optB88-vdW predicts that Sn3GeSe4 (Pm, no. 6) (+1% equibiaxial strain in (001)) has an atomic volume of 28.4 Å^3/atom. Stillinger-Weber (force field) predicts that Cd5Zn3S7Se (R3m, no. 160) has an atomic volume of 23.2 Å^3/atom. GGA-PBEsol gives LaYAl2O6 (P4/mmm, no. 123) a G_VRH of 141.0 GPa, an isotropic Young's modulus in the Voigt–Reuss–Hill (VRH) scheme of 345.7 GPa, an elastic constant C11 of 373.1 GPa, an elastic constant C12 of 133.4 GPa and an elastic constant C13 of 125.8 GPa. SevenNet-0 (machine-learned potential) gives SnCdF4 (R-3m, no. 166) (remark: without LO-TO splitting) a highest optical phonon frequency at Γ of 291 1/cm. r²SCAN gives Al3PAs2 (Imm2, no. 44) (under uniaxial strain of +2% in the [010] direction) a static εr of 10.1. GGA-PBE predicts that CaTiO3 (Imma, no. 74) (in the SrTiO3 lattice) (remark: doubtful) has an electron band mass of 0.80 m₀. GGA-PBEsol gives Re2AgZn (P4/mmm, no. 123) an atomic volume of 14.8 Å^3/atom. HSE predicts that BiInGa2O6 (P-3m1, no. 164) has a calculated minimum direct energy gap of 3.070 eV.